DFT results

rev-vdW-DF2 predicts that orthorhombic PbLuCuSe3 in Cmcm has a volume of 23 Å³/atom. HSE06 predicts that rhombohedral RbZrAsS in R3m has a volume of 26 Å³/atom. r2SCAN gives Sn2AsP in P4/mmm (no spin) a volume of 23 Å³/atom. r2SCAN predicts that cubic LiGaRh4O8 in F-43m has a volume of 11 Å³/atom. HSEsol gives trigonal NaCuZnS2 in P3m1 a volume of 18 Å³/atom. r2SCAN gives cubic Cs4RaU3O12 in Im-3 a volume of 19 Å³/atom. r2SCAN predicts that hexagonal Sr3CrN3 in P63/m has a volume of 20 Å³/atom. r²SCAN+rVV10 gives triclinic NiFeOF3 in P-1 a volume of 11 Å³/atom. r²SCAN+U gives orthorhombic BaMn3O4 in Ama2 a volume of 15 Å³/atom. HSE06 gives tetragonal rubidium lanthanum tantalate in P4/mmm a volume of 15 Å³/atom. r2SCAN predicts that tetragonal W2ReCN2 in P4/mmm has a volume of 12 Å³/atom. r2SCAN gives tetragonal HgAl2(PO4)2 in I-42m a volume of 19 Å³/atom. r²SCAN+rVV10 gives tetragonal EuS2 in I4/mcm a volume of 22 Å³/atom. r2SCAN predicts that cubic NiGa2 in Fm-3m (spin-unpolarized) has a volume of 15 Å³/atom. r2SCAN gives cubic LiNiZnAl in F-43m a volume of 12 Å³/atom. r²SCAN+rVV10 predicts that monoclinic K4Ra2SnAs4 in Cc has a volume of 36 Å³/atom.